dissociation of gaseous Ru(CO)(N2) into Ru(CO) and N2 / B2GP-PLYP-D3(BJ)//ωB97X-D3(BJ) (remark: not checked against measurements) / bond dissociation energy at 0 K 0.92 eV
H atom loss from gaseous TaHCl3 to form TaCl3 / B2GP-PLYP-D3(BJ)//ωB97X-D3(BJ) (remark: not checked against measurements; a ground state's spin is unsure) / bond dissociation energy at 0 K 2.78 eV
gas-phase dissociation GeH2(vinyl) → GeH(vinyl) + H / r2SCAN-D4//ωB97X-D3(BJ) (remark: not checked against measurements) / bond dissociation energy at 0 K 2.48 eV
gas-phase atomization of InI to In + I / CCSD(T)//ωB97X-D3(BJ) (remark: not checked against measurements) / bond dissociation energy at 0 K 3.14 eV
H atom loss from gaseous PH2(OH) to form PH(OH) / CCSD(T)//ωB97X-D3(BJ) (remark: not checked against measurements) / bond dissociation energy at 0 K 3.25 eV
dissociation of gaseous Ru(CO)4(PF3) into Ru(CO)3(PF3) and CO / r2SCAN-D4//ωB97X-D3(BJ) (remark: not checked against measurements) / bond dissociation energy at 0 K 1.63 eV
gas-phase dissociation BMe2(NMe3) → BMe(NMe3) + CH3 / r2SCAN-D4//ωB97X-D3(BJ) (remark: not checked against measurements) / bond dissociation energy at 0 K 3.79 eV
gas-phase dissociation SnMe3(OAc) → SnMe2(OAc) + CH3 / B2GP-PLYP-D3(BJ)//ωB97X-D3(BJ) (remark: not checked against measurements) / bond dissociation energy at 0 K 2.93 eV
the gas-phase dissociation InMe2(StBu) → InMe2 + StBu / PBE0-D3(BJ)//ωB97X-D3(BJ) (remark: not checked against measurements) / bond dissociation energy at 0 K 3.14 eV
H atom loss from gaseous PHF2 to form PF2 / B2GP-PLYP-D3(BJ)//ωB97X-D3(BJ) (remark: not checked against measurements) / bond dissociation energy at 0 K 3.05 eV
gas-phase dissociation ScCl3(SMe2) → ScCl2(SMe2) + Cl / PBE0-D3(BJ)//ωB97X-D3(BJ) (remark: not checked against measurements) / bond dissociation energy at 0 K 5.29 eV
gas-phase dissociation Cl2 → Cl + Cl, parent molecule: chlorine / CCSD(T)//ωB97X-D3(BJ) (remark: not checked against measurements) / bond dissociation energy at 0 K 2.36 eV
the gas-phase dissociation CHFBrI → CHBrI + F / CCSD(T)//ωB97X-D3(BJ) (remark: not checked against measurements) / bond dissociation energy at 0 K 4.48 eV
the gas-phase dissociation ZrH2F → ZrHF + H / PBE0-D3(BJ)//ωB97X-D3(BJ) (remark: not checked against measurements) / bond dissociation energy at 0 K 3.01 eV
Cl atom loss from gaseous SiCl2(NH2)2 to form SiCl(NH2)2 / ωB97M-V//ωB97X-D3(BJ) (remark: not checked against measurements) / bond dissociation energy at 0 K 5.04 eV
the gas-phase dissociation MoCl2(CO)3 → MoCl(CO)3 + Cl / r2SCAN-D4//ωB97X-D3(BJ) (remark: not checked against measurements; a ground state's spin is unsure) / bond dissociation energy at 0 K 3.11 eV